O-covered Mo(110) (0.50 ML, threefold sites, 2×1), surface Mo atom (bonded to O and 10 Mo, and to Cl of the adsorbate; 1.1 Å below the adsorbate-free surface's top heavy atom; one of 4 alike) beside reacted Si2Cl6 (split into Cl4Si2 (on O) and 2 × Cl (on Mo)), surface coverage 0.89 nm⁻² | r²SCAN ΔSCF on r²SCAN+rVV10 geometries (remark: its lab check passed, but had no case like this; other products may be lower) | binding energy Eb of the molybdenum 3d5/2 level with respect to the Fermi energy after calibration to one experimental line 228.11 eV | Mo 3d5/2 chemical shift referenced to the substrate's own Mo 3d5/2 line 0.22 eV | initial-state component of the Mo 3d5/2 binding energy shift with respect to the substrate line 0.36 eV | final-state component of the Mo 3d5/2 CLS (referenced to the substrate line) -0.14 eV
the gas-phase dissociative ionization e⁻ + GeCl2 → GeCl + Cl⁺ + 2 e⁻ | B2GP-PLYP-D3(BJ)//ωB97X-D3(BJ) (remark: not checked against measurements) | 0 K thermochemical threshold energy 16.93 eV
tetragonal (P42/nmc) HfO2 with La on 6.25% of the cation sites and Nb on 6.25% of the cation sites, stress-free, one quasi-random Hf28La2Nb2O64 cell | LDA (remark: the same calculation in r2SCAN+rVV10 missed its lab check) | average clamped static dielectric constant 50.8 | smallest principal component of the clamped static dielectric tensor 22.8 | intermediate principal low-frequency dielectric constant at constant strain, ionic plus electronic 58.5 | maximum principal value of the clamped static dielectric tensor (constant strain) 71.1
amorphous mixed oxide of indium, gallium and zinc in the atomic proportions 2:1:1, O atom (bonded to 2 In, 1 Ga and 1 Zn; 3.86 Å from the defect) at an O vacancy holding two H (charge 0; as two H on metals; the missing O was bonded to 1 In, 1 Ga and 2 Zn; nearest metals In at 1.9 Å, Ga at 2.0 Å, Zn at 2.1 Å, Zn at 2.2 Å and Zn at 3.6 Å) | HSE06 on r²SCAN geometries (remark: such values missed their lab check; a learned potential made the glass; the sign means little, as η is near 1) | nuclear quadrupole coupling constant C_Q of ¹⁷O 4.18 MHz
unpassivated silicon (100) in the p(2×2) tilted-dimer structure, Si atom (in H2ISi; bonded to 2 H and I, and to Si of the surface) of reacted SiH2I2 (split into H2ISi (on Si) and I (on Si)), surface coverage 0.85 nm⁻² | r²SCAN on r²SCAN+rVV10 geometries (remark: other products may be lower; less sure, as electrons probably drifted into a level that the hole pulls down) | final-state Bader charge of Si, including the core-hole charge 0.51 e | extra electrons in the adsorbate's Bader volumes with the core hole relative to the ground state (overestimate of charge transfer) 0.71
hydroxylated monoclinic HfO2(-111), with 2.3 terminal OH and 2.3 bridging OH per nm², O atom (bonded to C, and to Hf of the surface; one of 2 alike) of intact adsorbed CO2, coverage 0.76 per nm² | r²SCAN ΔSCF on r²SCAN+rVV10 geometries (remark: its lab check passed, but had no case like this; at best metastable, as a reacted form is lower) | O 1s core-level binding energy (CLBE, from the surface's pre-adsorption vacuum level, aligned to one measured peak) 537.00 eV | O 1s chemical shift referenced to the substrate's own O 1s line 1.80 eV | initial-state component of the O 1s binding energy shift with respect to the substrate line 0.65 eV | final-state component of the O 1s CLS (referenced to the substrate line) 1.15 eV
clean surface of InGaZnO4 in the amorphous phase, C atom (in C2H5; bonded to 3 H and C) of reacted AlEt3 (split into C4H10Al (on O) and C2H5 (on Ga)), surface coverage 0.86 nm⁻² | r²SCAN ΔSCF on r²SCAN+rVV10 geometries (remark: its lab check passed, but had no case like this; one small patch, and a learned potential made the glass; other products may be lower) | C 1s core-level binding energy (CLBE, from the surface's pre-adsorption vacuum level, aligned to one measured peak) 290.62 eV
splitting of adsorbed SiH3F into adsorbed SiH2F and one hydrogen adatom on the silicon-terminated (10-11) plane of hexagonal MoSi2 | r²SCAN+rVV10//rev-vdW-DF2 (remark: the same calculation in rev-vdW-DF2 missed its lab check; the saddle is mainly another motion than the bond's breaking) | activation barrier relative to the adsorbed reactant 0.24 eV | TS energy vs. gas-phase reactant -0.03 eV
bixbyite In2O3 in Ia-3, #206, pair made of a nitrogen substitutional on oxygen and a silicon substitutional on indium, charge +1, spin 1/2, on the In site with 6 O at a mean 2.19 Å, about C1 symmetry, nucleus: In with 1 N at 2.12 Å and 4 O at 2.17 to 2.22 Å, 2.12 Å from the atom with the most spin | HSE06 (remark: this charge is never the stable one; the sign means little, as η is near 1) | NQCC of ¹¹⁵In 305 MHz | EFG asymmetry parameter η 0.98
alpha-quartz SiO2, pair made of a tin substitutional on silicon and a missing oxygen atom, charge 0, atom: Sn with 3 O at 1.95 to 1.97 Å and 1 Si at 2.59 Å, part of the defect | r2SCAN | Sn Bader charge q (ground state) 1.75 e
otherwise H-covered 4H-SiC(000-1) with bilayer steps, reaction PH2* → PH* + H* (decomposition of an adsorbed fragment; the group's H moves to a surface Si atom that is two bonds from its site) at two neighbouring atoms of a step's edge (Si-PH2 and bare Si), 2.62 nm² cell | rev-vdW-DF2//r²SCAN+rVV10 (remark: not checked against measurements) | reaction energy ΔE -0.24 eV
organosilicate glass (SiCOH) with CH3/Si = 1 (Si22C22O33H66 model), one NH3 molecule, single-cell bottleneck, center-to-nearest-atom distance 1.61 Å in the pristine glass, closest gas–glass approach 1.97 Å between H and H | r²SCAN on r²SCAN+rVV10 geometries (remark: not checked against measurements; the glass is a bond-switching model; one of the path's saddles is unconfirmed, so the barrier may be too low; a lower path may be missing; the top is approximate, as no saddle converged) | permeation barrier (highest point on the lowest-barrier path through the glass, relative to the free gas) 0.16 eV | percolation barrier for diffusion through the glass, measured from the deepest site 0.38 eV
unsupported (011) nanosheet comprising 8 cationic layers of orthorhombic Pca21-Hf0.5Zr0.5O2, polar axis c, Hf and Zr in alternate planes, at +1.5% biaxial strain, with 1 × (OH⁻ added on the positive face and H⁺ added on the negative face) per 39 Å² cell | r²SCAN+rVV10 (remark: not checked against measurements) | surface energy per unit area (mean of both faces, relative to the equally strained crystal and free H2O at 0 K) 1.43 J m⁻² | energy relative to the bulk monoclinic (P21/c) phase without strain and free H2O at 0 K 485.3 meV per cation | relative energy of the identically strained bulk counterpart (unstrained monoclinic P21/c bulk taken as zero) 55.8 meV per cation
gas-phase dissociation Te(vinyl) → Te + C2H3 | CCSD(T)//ωB97X-D3(BJ) (remark: not checked against measurements) | BDE(0 K) 2.59 eV
the reaction MoO2(NH2)Cl2* → MoO2(HCl)(NH)Cl* on Mo/N-terminated β-Mo2N(001) | optB88-vdW//rev-vdW-DF2 (remark: the same calculation in rev-vdW-DF2 missed its lab check) | activation barrier relative to the adsorbed reactant 1.47 eV
gas-phase reaction ZnEt → Zn + Et | ωB97M-V//PBE0-D3(BJ) | bond-breaking enthalpy at 298 K 45.2 kJ/mol | ΔGr at 298 K and 1 bar 10 kJ/mol | ΔGr at 500 K and 1 bar -13 kJ/mol | ΔGr at 700 K and 1 bar -37 kJ/mol
a 2-atom Cu cluster on TiN(111), with a full layer of F in the places of the next N, lowest form found, unreacted with the surface | r²SCAN+rVV10 (remark: this method missed its lab check; an idealized termination) | island binding energy per atom with respect to well-separated adatoms (> 0 if bound) 1.18 eV | dissociation energy for loss of one atom as an isolated adatom 2.37 eV | excess energy per atom relative to the bulk metal 2.74 eV | average energy per atom needed to remove all atoms of the cluster from the surface to vacuum as free atoms 1.40 eV
h-BN in P63/mmc, vacancy of B next to interstitial H, at the measured lattice, charge 0, spin 1, about C2v symmetry, nucleus: N with 2 B at 1.40 Å, with the most spin, mean of 2 alike | HSE06 | ¹⁴N principal hyperfine coupling constant (smallest in magnitude) 9.60 MHz | ¹⁴N principal hyperfine coupling constant (middle by magnitude) 11.3 MHz | ¹⁴N hyperfine A-tensor eigenvalue with the largest absolute value 70.7 MHz | core-polarization correction to the ¹⁴N Fermi-contact hyperfine coupling -20.0 MHz
rearranged form of bare C54-TiSi2(001), after adsorbing 7.7 H per nm², removal of one surface atom as SiH4(g), surface unit cell of 1.57 nm² | rev-vdW-DF2//r²SCAN+rVV10 (remark: not checked against measurements; a rebuilt layer, which a real surface needn't reach; an upper bound) | removal energy of the most easily removed site found, with surface species providing any ligands 1.76 eV
gas-phase reaction PtMe2(cod) + HF → PtMeF(cod) + CH4, cod: 1,5-cyclooctadiene | transition-state theory on CCSD(T)//PBE0-D3(BJ) (remark: not checked against measurements; the barrier from the reactants' complex may be much higher) | common logarithm of the pseudo-unimolecular rate constant in s⁻¹ at 200 °C with the co-reactant at 100 Pa -7.8 | common logarithm of the pseudo-unimolecular rate constant in s⁻¹ at 300 °C with the co-reactant at 100 Pa -6.0 | common logarithm of the pseudo-unimolecular rate constant in s⁻¹ at 400 °C with the co-reactant at 100 Pa -4.7
bare Ru(0001) surface, reaction [C2H3O2]* + AlMe3 → Me* + [C2H3O2]AlMe2* (AlMe3 = trimethylaluminium) at a full inhibitor layer of acetic acid (bound by AcOH → C2H3O2* + ½ H2; 7.6 per nm²), less one molecule per cell,, in-plane cell area 1.57 nm², pressure of the gas 10 Pa | transition-state theory on r²SCAN+rVV10 (remark: not checked against measurements; a higher saddle may lie on the way; an unconfirmed saddle; with estimated vibrations) | log10 of the site-normalized net reaction rate in s⁻¹ at 150 °C, with competing channels neglected -0.2 | log10 of the site-normalized net reaction rate in s⁻¹ at 250 °C, with competing channels neglected -0.5 | log10 of the site-normalized net reaction rate in s⁻¹ at 350 °C, with competing channels neglected -0.5
Al in Fm-3m, #225, O atoms randomly occupying interstitial sites, 2.9 for every 100 atomic sites of the perfect crystal | LDA on PBEsol geometries | g(EF), electronic density of states per atom at the Fermi level 0.39 states/(eV atom)
Al3Ni in Pnma, #62, aluminum self-interstitial, with one nickel atom dislodged from its original site | r²SCAN + dilute-defect thermodynamics (remark: not checked against measurements) | low-temperature effective formation energy at exact stoichiometry 2.10 eV
CoSi2 in Fm-3m, #225, interstitial magnesium | r2SCAN | QTAIM atomic charge q(Mg) 1.63 e | atomic magnetic moment of magnesium 0.0 Bohr magnetons | relaxation volume 11.6 Å^3 | shortest Mg-Si interatomic distance 2.47 angstrom | shortest Mg-Co interatomic distance 2.62 angstrom